Relaxed structures from a DFT study of interstitial Li at the P core of the Lomer edge dislocation in GaP (F-43m)

They can include metastable forms and reference structures, such as a clean host or a free molecule. Learned potentials proposed many of the starting structures, and made any amorphous part.

The defect in the dipole's cell (Ga280LiP280, charge -1), relaxed in r2SCAN:
561
Lattice="19.1433 -19.3605 -1.9294 19.1434 19.3605 1.9258 0 0 15.4207" pbc="T T T"
Ga 27.406 -6.165 -0.054
Ga 31.294 -6.164 -0.053
P 29.35 -4.809 -0.109
Ga 19.186 -17.299 -0.002
P 17.39 -15.853 -0.001
P 21.196 -15.919 -0.001
Ga 19.663 -11.77 0
Ga 23.498 -11.808 -0.002
Ga 15.909 -11.675 0.002
Ga 12.146 -11.514 0.004
P 25.491 -10.463 -0.004
P 21.597 -10.39 -0.001
P 10.206 -10.261 0.003
P 14.077 -10.267 0.002
P 17.821 -10.341 0.001
Ga 8.294 -6.42 0.002
Ga 12.118 -6.42 0.002
Ga 15.87 -6.315 0.001
Ga 19.593 -6.225 0
Ga 23.463 -6.205 0
P 10.206 -5.166 0.002
P 6.459 -5.03 0.002
P 13.953 -5.03 0.001
P 17.654 -4.845 0.001
P 21.466 -4.832 0.001
P 25.366 -4.78 0.006
P 33.334 -4.78 0.005
Ga 8.996 -1.195 0.001
Ga 11.416 -1.195 0.001
Ga 5.331 -0.794 0.001
Ga 15.082 -0.794 0
Ga 1.481 -0.715 0.001
Ga 18.932 -0.715 0
Ga 22.811 -0.669 0.002
Ga 35.89 -0.669 0
Ga 26.718 -0.561 0.018
Ga 31.982 -0.561 0.017
Li 29.329 -3.357 1.683
P 18.817 -18.642 1.929
Ga 21.404 -14.553 1.927
Ga 17.596 -14.499 1.93
P 23.41 -13.205 1.926
P 19.553 -13.136 1.929
P 15.838 -12.998 1.93
Ga 10.206 -8.97 1.93
Ga 14.068 -8.974 1.93
Ga 17.825 -9.001 1.929
Ga 21.605 -8.997 1.926
Ga 25.498 -9.021 1.923
Ga 29.35 -9.027 1.92
P 8.272 -7.711 1.93
P 12.14 -7.711 1.929
P 15.946 -7.631 1.929
P 19.69 -7.595 1.928
P 23.533 -7.616 1.926
P 27.418 -7.564 1.917
Ga 10.206 -3.887 1.929
Ga 6.58 -3.722 1.929
Ga 13.833 -3.722 1.929
Ga 17.451 -3.487 1.928
Ga 21.258 -3.454 1.927
Ga 25.187 -3.358 1.932
Ga 33.512 -3.359 1.931
P 8.452 -2.434 1.928
P 11.96 -2.434 1.929
P 4.927 -2.131 1.929
P 15.486 -2.131 1.928
P 19.262 -2.065 1.928
P 23.1 -2.032 1.93
P 35.6 -2.031 1.928
Ga 7.865 1.829 1.927
Ga 12.548 1.829 1.927
Ga 3.896 2.012 1.928
Ga 16.517 2.012 1.927
Ga 20.371 2.061 1.926
Ga 24.141 2.143 1.916
Ga 34.561 2.144 1.913
Ga 27.7 2.566 1.929
Ga 31 2.565 1.928
P 10.206 2.981 1.926
P 5.997 3.328 1.927
P 14.416 3.327 1.927
P 18.361 3.441 1.927
P 22.167 3.507 1.927
P 25.755 3.766 1.93
P 32.945 3.766 1.929
P 29.35 4.115 1.932
Ga 8.27 7.414 1.924
Ga 12.143 7.414 1.924
Ga 16.059 7.552 1.927
Ga 19.894 7.59 1.928
Ga 23.647 7.686 1.929
Ga 27.411 7.846 1.93
P 10.206 8.876 1.923
P 14.065 8.897 1.925
P 17.959 8.97 1.928
P 21.735 9.02 1.928
P 25.48 9.094 1.929
Ga 23.686 13.045 1.928
Ga 19.963 13.135 1.928
Ga 16.094 13.155 1.929
P 18.091 14.529 1.93
P 21.902 14.515 1.928
P 27.016 -1.848 1.953
P 31.684 -1.848 1.953
Ga 29.361 -1.663 3.522
P 25.492 -10.462 3.849
P 29.349 -4.659 3.824
P 12.139 11.796 3.847
Ga 19.184 -17.3 3.859
P 17.392 -15.85 3.865
P 21.195 -15.92 3.855
Ga 19.663 -11.77 3.857
Ga 23.498 -11.807 3.852
Ga 15.909 -11.675 3.859
Ga 12.145 -11.513 3.859
P 21.597 -10.389 3.854
P 10.206 -10.261 3.859
P 14.077 -10.266 3.858
P 17.821 -10.341 3.857
Ga 8.294 -6.42 3.857
Ga 12.118 -6.42 3.857
Ga 15.87 -6.316 3.857
Ga 19.591 -6.226 3.855
Ga 23.458 -6.208 3.852
Ga 27.417 -6.111 3.857
Ga 31.282 -6.111 3.856
P 10.206 -5.166 3.857
P 6.46 -5.03 3.857
P 13.953 -5.03 3.856
P 17.653 -4.845 3.855
P 21.463 -4.832 3.854
P 25.353 -4.774 3.852
P 33.347 -4.774 3.852
Ga 8.997 -1.195 3.856
Ga 11.416 -1.196 3.856
Ga 5.334 -0.794 3.857
Ga 15.078 -0.794 3.855
Ga 1.49 -0.715 3.857
Ga 18.923 -0.716 3.856
Ga 22.784 -0.673 3.855
Ga 35.918 -0.672 3.853
Ga 26.601 -0.519 3.864
Ga 32.106 -0.517 3.862
P 7.432 0.512 3.855
P 12.981 0.512 3.855
P 3.534 0.666 3.857
P 16.879 0.666 3.855
P 20.74 0.718 3.856
P 24.56 0.841 3.874
P 34.144 0.844 3.872
P 28.216 1.288 3.864
P 30.485 1.287 3.862
Ga 10.207 4.45 3.853
Ga 6.157 4.713 3.855
Ga 14.257 4.712 3.854
Ga 18.152 4.807 3.856
Ga 21.961 4.861 3.858
Ga 25.656 5.086 3.858
Ga 33.044 5.086 3.857
Ga 29.35 5.359 3.859
P 8.249 5.967 3.853
P 12.164 5.967 3.853
P 16.146 6.155 3.854
P 20.004 6.224 3.857
P 23.719 6.362 3.857
P 27.416 6.565 3.859
P 31.284 6.565 3.858
Ga 14.059 10.339 3.852
Ga 17.952 10.362 3.855
Ga 21.731 10.36 3.856
Ga 25.488 10.387 3.857
P 16.023 11.744 3.855
P 23.61 11.73 3.856
P 19.866 11.765 3.856
Ga 18.298 15.907 3.856
Ga 22.105 15.873 3.855
P 20.294 17.296 3.855
P 18.795 -18.648 5.784
Ga 21.402 -14.554 5.783
Ga 17.596 -14.499 5.793
P 23.409 -13.206 5.78
P 19.553 -13.135 5.786
P 15.837 -12.998 5.787
Ga 10.206 -8.969 5.786
Ga 14.068 -8.973 5.785
Ga 17.824 -9.001 5.785
Ga 21.602 -8.999 5.782
Ga 25.487 -9.032 5.78
P 8.272 -7.71 5.785
P 12.14 -7.71 5.785
P 15.946 -7.63 5.785
P 19.689 -7.595 5.783
P 23.531 -7.617 5.78
P 27.41 -7.578 5.773
Ga 10.206 -3.887 5.784
Ga 6.578 -3.722 5.785
Ga 13.835 -3.722 5.784
Ga 17.458 -3.488 5.783
Ga 21.272 -3.457 5.781
Ga 25.197 -3.379 5.778
Ga 33.503 -3.379 5.777
Ga 29.346 -3.339 5.796
P 8.451 -2.434 5.784
P 11.961 -2.434 5.784
P 4.923 -2.132 5.784
P 15.49 -2.132 5.782
P 19.272 -2.066 5.782
P 23.12 -2.031 5.782
P 35.579 -2.031 5.78
P 27.098 -1.92 5.783
P 31.603 -1.919 5.781
Ga 7.864 1.829 5.783
Ga 12.549 1.829 5.782
Ga 3.895 2.011 5.785
Ga 16.518 2.011 5.783
Ga 20.373 2.06 5.787
Ga 24.137 2.147 5.811
Ga 34.565 2.148 5.81
Ga 27.698 2.571 5.791
Ga 31.002 2.57 5.79
P 10.206 2.981 5.781
P 5.996 3.327 5.782
P 14.417 3.327 5.782
P 18.362 3.44 5.784
P 22.165 3.509 5.793
P 25.752 3.769 5.79
P 32.947 3.769 5.789
P 29.35 4.117 5.789
Ga 8.271 7.415 5.78
Ga 12.142 7.415 5.78
Ga 16.059 7.553 5.781
Ga 19.894 7.59 5.785
Ga 23.647 7.686 5.786
Ga 27.411 7.847 5.786
P 10.207 8.879 5.777
P 14.064 8.899 5.778
P 17.959 8.971 5.783
P 21.735 9.02 5.784
P 25.479 9.094 5.785
Ga 23.686 13.045 5.783
Ga 19.965 13.135 5.783
Ga 16.099 13.152 5.781
P 18.093 14.529 5.782
P 21.903 14.515 5.783
Ga 19.173 -17.304 7.712
P 17.372 -15.866 7.714
P 21.187 -15.924 7.708
Ga 19.663 -11.769 7.712
Ga 23.494 -11.811 7.708
Ga 15.908 -11.673 7.714
Ga 12.145 -11.511 7.715
P 25.489 -10.468 7.705
P 21.597 -10.389 7.71
P 10.206 -10.258 7.714
P 14.076 -10.265 7.713
P 17.821 -10.34 7.713
Ga 8.294 -6.42 7.713
Ga 12.118 -6.419 7.713
Ga 15.871 -6.315 7.712
Ga 19.592 -6.225 7.711
Ga 23.451 -6.215 7.709
Ga 27.37 -6.15 7.703
Ga 31.33 -6.15 7.703
P 10.206 -5.166 7.712
P 6.459 -5.029 7.713
P 13.954 -5.029 7.712
P 17.655 -4.845 7.711
P 21.466 -4.831 7.71
P 25.351 -4.777 7.709
P 33.349 -4.777 7.708
P 29.35 -4.69 7.743
Ga 8.996 -1.195 7.711
Ga 11.417 -1.195 7.711
Ga 5.327 -0.795 7.712
Ga 15.085 -0.795 7.71
Ga 1.474 -0.717 7.713
Ga 18.939 -0.718 7.711
Ga 22.822 -0.673 7.712
Ga 35.878 -0.672 7.711
Ga 26.761 -0.582 7.714
Ga 31.939 -0.582 7.712
P 7.428 0.51 7.71
P 12.985 0.51 7.709
P 3.524 0.663 7.711
P 16.888 0.663 7.71
P 20.761 0.712 7.712
P 24.638 0.794 7.718
P 34.062 0.794 7.716
P 28.228 1.283 7.714
P 30.472 1.283 7.714
Ga 10.207 4.448 7.709
Ga 6.155 4.711 7.71
Ga 14.258 4.711 7.709
Ga 18.154 4.806 7.712
Ga 21.961 4.861 7.721
Ga 25.657 5.089 7.717
Ga 33.042 5.089 7.716
Ga 29.35 5.36 7.718
P 8.248 5.964 7.707
P 12.165 5.964 7.707
P 16.147 6.154 7.708
P 20.004 6.225 7.714
P 23.719 6.363 7.714
P 27.417 6.568 7.715
P 31.283 6.567 7.714
Ga 10.207 10.325 7.707
Ga 14.07 10.328 7.709
Ga 17.954 10.361 7.71
Ga 21.732 10.36 7.712
Ga 25.489 10.388 7.712
P 16.026 11.743 7.709
P 23.61 11.73 7.711
P 12.147 11.783 7.702
P 19.867 11.765 7.711
Ga 18.285 15.903 7.709
Ga 22.098 15.873 7.71
P 20.284 17.294 7.71
P 18.79 -18.65 9.639
Ga 21.398 -14.558 9.635
Ga 17.592 -14.503 9.637
P 23.404 -13.213 9.631
P 19.549 -13.138 9.637
P 15.835 -12.999 9.64
Ga 10.206 -8.969 9.642
Ga 14.068 -8.972 9.641
Ga 17.824 -9 9.64
Ga 21.601 -9 9.638
Ga 25.482 -9.038 9.632
P 8.272 -7.709 9.641
P 12.141 -7.709 9.641
P 15.946 -7.63 9.64
P 19.69 -7.595 9.639
P 23.531 -7.618 9.638
P 27.412 -7.581 9.63
Ga 10.206 -3.886 9.639
Ga 6.576 -3.72 9.64
Ga 13.837 -3.721 9.639
Ga 17.464 -3.487 9.639
Ga 21.286 -3.456 9.639
Ga 25.226 -3.383 9.641
Ga 33.474 -3.383 9.64
Ga 29.351 -3.234 9.636
P 8.451 -2.433 9.639
P 11.962 -2.434 9.639
P 4.918 -2.133 9.639
P 15.494 -2.132 9.638
P 19.282 -2.068 9.639
P 23.143 -2.036 9.64
P 35.557 -2.036 9.638
P 27.148 -1.931 9.643
P 31.552 -1.931 9.642
Ga 7.861 1.827 9.637
Ga 12.552 1.827 9.637
Ga 3.889 2.009 9.639
Ga 16.524 2.009 9.637
Ga 20.384 2.056 9.64
Ga 24.166 2.118 9.648
Ga 34.535 2.118 9.646
Ga 27.7 2.561 9.644
Ga 31 2.561 9.643
P 10.206 2.977 9.635
P 5.991 3.324 9.636
P 14.421 3.324 9.635
P 18.37 3.436 9.637
P 22.185 3.494 9.642
P 25.757 3.764 9.642
P 32.943 3.764 9.641
P 29.35 4.11 9.643
Ga 8.269 7.409 9.635
Ga 12.144 7.409 9.635
Ga 16.062 7.549 9.637
Ga 19.894 7.592 9.64
Ga 23.648 7.687 9.641
Ga 27.411 7.85 9.642
P 10.206 8.872 9.631
P 14.067 8.892 9.634
P 17.959 8.971 9.638
P 21.736 9.02 9.64
P 25.48 9.096 9.64
Ga 23.685 13.046 9.639
Ga 16.106 13.146 9.638
Ga 19.964 13.135 9.639
P 18.09 14.529 9.638
P 21.901 14.516 9.639
P 29.35 -4.671 11.532
Ga 19.178 -17.302 11.565
P 17.381 -15.859 11.562
P 21.19 -15.922 11.564
Ga 19.661 -11.771 11.564
Ga 23.489 -11.819 11.557
Ga 15.908 -11.675 11.567
Ga 12.145 -11.513 11.569
P 25.482 -10.482 11.551
P 21.595 -10.391 11.564
P 10.206 -10.26 11.569
P 14.076 -10.266 11.568
P 17.82 -10.341 11.566
Ga 8.294 -6.419 11.569
Ga 12.119 -6.419 11.568
Ga 15.872 -6.314 11.567
Ga 19.594 -6.224 11.566
Ga 23.455 -6.213 11.567
Ga 27.38 -6.144 11.558
Ga 31.32 -6.144 11.558
P 10.206 -5.165 11.567
P 6.459 -5.029 11.568
P 13.954 -5.029 11.567
P 17.656 -4.844 11.566
P 21.469 -4.831 11.567
P 25.357 -4.777 11.57
P 33.344 -4.777 11.569
Ga 8.996 -1.194 11.566
Ga 11.417 -1.195 11.567
Ga 5.325 -0.795 11.567
Ga 15.087 -0.794 11.566
Ga 1.47 -0.717 11.568
Ga 18.943 -0.718 11.567
Ga 22.83 -0.675 11.57
Ga 35.87 -0.675 11.569
Ga 26.783 -0.596 11.589
Ga 31.917 -0.596 11.588
P 7.427 0.51 11.565
P 12.986 0.51 11.565
P 3.522 0.663 11.567
P 16.891 0.663 11.565
P 20.766 0.711 11.567
P 24.651 0.785 11.572
P 34.049 0.786 11.57
P 28.229 1.283 11.573
P 30.471 1.283 11.572
Ga 10.206 4.444 11.561
Ga 6.152 4.707 11.563
Ga 14.261 4.707 11.562
Ga 18.159 4.802 11.563
Ga 21.965 4.857 11.565
Ga 25.659 5.087 11.569
Ga 33.041 5.087 11.568
Ga 29.35 5.358 11.569
P 8.247 5.958 11.56
P 12.166 5.958 11.559
P 16.152 6.147 11.56
P 20.007 6.222 11.565
P 23.721 6.361 11.567
P 27.418 6.567 11.568
P 31.282 6.567 11.567
Ga 10.207 10.315 11.559
Ga 14.075 10.322 11.561
Ga 17.955 10.36 11.567
Ga 21.732 10.36 11.567
Ga 25.489 10.388 11.568
P 16.026 11.742 11.567
P 23.61 11.731 11.567
P 12.145 11.779 11.559
P 19.866 11.766 11.567
Ga 18.27 15.904 11.567
Ga 22.092 15.874 11.566
P 20.274 17.293 11.566
P 18.804 -18.645 13.493
Ga 21.403 -14.555 13.491
Ga 17.596 -14.5 13.49
P 23.409 -13.207 13.491
P 19.553 -13.136 13.492
P 15.837 -12.999 13.495
Ga 25.477 -9.052 13.472
Ga 10.206 -8.97 13.497
Ga 14.067 -8.973 13.495
Ga 17.824 -9.001 13.494
Ga 21.602 -8.999 13.492
P 8.272 -7.71 13.496
P 12.14 -7.71 13.495
P 15.946 -7.631 13.494
P 19.688 -7.595 13.493
P 23.531 -7.62 13.493
P 27.394 -7.615 13.46
Ga 10.206 -3.886 13.495
Ga 6.577 -3.72 13.495
Ga 13.836 -3.721 13.495
Ga 17.462 -3.487 13.494
Ga 21.284 -3.455 13.496
Ga 25.227 -3.38 13.507
Ga 33.473 -3.38 13.506
Ga 29.35 -3.319 13.504
P 8.451 -2.433 13.494
P 11.962 -2.434 13.494
P 4.92 -2.132 13.495
P 15.493 -2.132 13.494
P 19.279 -2.067 13.495
P 23.139 -2.036 13.498
P 35.561 -2.036 13.496
P 27.147 -1.937 13.519
P 31.554 -1.937 13.518
Ga 7.862 1.828 13.492
Ga 12.551 1.828 13.492
Ga 3.891 2.01 13.493
Ga 16.522 2.01 13.492
Ga 20.379 2.058 13.492
Ga 24.152 2.13 13.488
Ga 34.549 2.13 13.487
Ga 27.7 2.564 13.502
Ga 31 2.564 13.502
P 10.206 2.979 13.491
P 5.993 3.325 13.492
P 14.42 3.325 13.492
P 18.366 3.438 13.493
P 22.176 3.501 13.49
P 25.756 3.765 13.495
P 32.945 3.765 13.494
P 29.35 4.113 13.495
Ga 8.268 7.404 13.486
Ga 12.145 7.403 13.485
Ga 16.067 7.542 13.486
Ga 19.896 7.589 13.492
Ga 23.648 7.686 13.494
Ga 27.411 7.847 13.495
P 10.207 8.863 13.482
P 14.074 8.879 13.48
P 17.961 8.969 13.493
P 21.737 9.019 13.494
P 25.48 9.094 13.495
Ga 23.685 13.046 13.494
Ga 16.102 13.147 13.496
Ga 19.962 13.136 13.494
P 18.088 14.53 13.495
P 21.9 14.516 13.494
P 7.43 0.512 15.421
P 12.983 0.512 15.42
P 3.529 0.665 15.422
P 16.884 0.665 15.42
P 20.752 0.715 15.421
P 24.614 0.812 15.412
P 34.087 0.813 15.41
P 28.227 1.281 15.425
P 30.474 1.28 15.424
Ga 10.207 4.448 15.418
Ga 6.155 4.711 15.419
Ga 14.258 4.71 15.419
Ga 18.154 4.806 15.42
Ga 21.961 4.86 15.418
Ga 25.657 5.086 15.422
Ga 33.043 5.086 15.421
Ga 29.35 5.359 15.423
P 8.248 5.963 15.418
P 12.165 5.963 15.418
P 16.147 6.154 15.42
P 20.004 6.224 15.42
P 23.719 6.361 15.422
P 27.417 6.566 15.423
P 31.283 6.566 15.422
Ga 10.207 10.311 15.405
Ga 14.08 10.309 15.401
Ga 17.955 10.361 15.421
Ga 21.733 10.36 15.421
Ga 25.489 10.387 15.422
P 12.162 11.746 15.39
P 16.025 11.741 15.422
P 23.611 11.73 15.421
P 19.868 11.765 15.421
Ga 18.273 15.905 15.424
Ga 22.094 15.874 15.422
P 20.277 17.293 15.422
